[hybrid DFT (HSE06)] bixbyite In2O3, Sn incorporated on the In sublattice next to Zn incorporated on the In sublattice, charge +1, spin 1/2, on the In site with 6 O at a mean 2.19 Å and the In site with 6 O at a mean 2.19 Å, about C1 symmetry, nucleus: In with 6 O at 2.12 to 2.29 Å, 4.79 Å from the atom with the most spin (remark: a lower, rearranged state exists): quadrupolar coupling constant CQ of ¹¹⁵In = -108 MHz, electric field gradient asymmetry parameter = 0.72, N↑ − N↓ in the atom's Voronoi cell = 0.000 electrons, net s-electron spin within the atom's projector augmented-wave sphere = -0.002 electrons, d-projected spin magnetization within the atom's PAW sphere = 0.002 electrons
[DD-PBE0 on HSE06 geometries] monoclinic HfO2, In incorporated on the Hf sublattice next to Nb incorporated on the Hf sublattice, charge -1, spin 1/2, about C1 symmetry, nucleus: In with 7 O at 2.12 to 2.39 Å, part of the defect, 3.84 Å from the atom with the most spin: quadrupolar coupling constant CQ of ¹¹⁵In = -70.7 MHz, N↑ − N↓ in the atom's Voronoi cell = 0.004 electrons
[DD-PBE0 on HSE06 geometries] rutile O2Sn (space group #136), In incorporated on the Sn sublattice next to N incorporated on the O sublattice, charge +3, spin 1/2, about C1 symmetry, nucleus: In with 4 O at 1.97 to 2.23 Å and 1 N at 2.29 Å, part of the defect, 2.29 Å from the atom with the most spin: quadrupolar coupling constant CQ of ¹¹⁵In = 320 MHz, N↑ − N↓ in the atom's Voronoi cell = 0.019 electrons